DFT results

Crystal  Space group  Case  Functional  Isomer shift against CaSnO3 or SnO2 (Sn) [mm/s]  Quadrupole splitting (Sn) [mm/s]  Field gradient Vzz (Sn) [×10²¹ V/m²]  Field gradient's asymmetry (Sn)
Sc2SnS  R-3m  119Sn Mössbauer spectrum  r2SCAN  2.08  2.43  -29.4  0.00
La2CoSnO6  C2/m  119Sn Mössbauer spectrum  r2SCAN  0.18  0.18  -1.99  0.74
Ba1 In2 Sn1 Zn1  Imm2  119Sn Mössbauer spectrum  r2SCAN  2.25  1.23  -14.5  0.41
Ca5 P6 Sn2  Pbam  119Sn Mössbauer spectrum  r2SCAN  1.50  0.35  -3.87  0.72